Simulation summary

Task: estimate the DFT (r2SCAN) result for monoclinic Rb17Gd5O16 (space group Cm, No. 8) (remark: the magnetic order is undecided).
Answer: net magnetic moment 0.18 μB per atom

Q: What does DFT (r2SCAN) give for Ti6AgZn2 (space group I4/mmm)?
A: The net magnetic moment is 0.00 μB per atom.

Task: estimate the DFT (r2SCAN) result for tetragonal GdRh2GeSi (space group P4/mmm, No. 123).
Answer: net magnetic moment 0.01 μB per atom

Task: estimate the DFT (r2SCAN) result for monoclinic ordered Na1.75Li0.25O (space group Pm, No. 6).
Answer: net magnetic moment 0.00 μB per atom

Task: estimate the r2SCAN+rVV10 result for tetragonal Rb2MgCl4 (space group I4/mmm, No. 139).
Answer: net magnetic moment 0.00 μB per atom

Q: What does DFT (r2SCAN) give for hexagonal ReMnAl4 (space group P6422, No. 181)?
A: The net magnetic moment is 0.36 μB per atom.

Task: estimate the DFT (r2SCAN) result for rhombohedral MgIn (space group R-3m, No. 166).
Answer: net magnetic moment 0.00 μB per atom

Q: What does DFT (r2SCAN) give for rhombohedral CsCrS2 (space group R-3m, No. 166) (remark: the magnetic order is undecided)?
A: The net magnetic moment is 0.75 μB per atom.

Task: estimate the r2SCAN+rVV10 result for orthorhombic TlUS3 (space group Pnma, No. 62).
Answer: net magnetic moment 0.00 μB per atom

Task: estimate the DFT-PBE result for MgGa4 (space group Immm).
Answer: net magnetic moment 0.00 μB per atom

Q: What does DFT (r2SCAN) give for orthorhombic Cs2NiO3 (space group Immm, No. 71) (remark: the magnetic order is undecided)?
A: The net magnetic moment is 0.41 μB per atom.

Task: estimate the DFT (r2SCAN) result for hexagonal TiPd2Zn (space group P63/mmc, No. 194).
Answer: net magnetic moment 0.00 μB per atom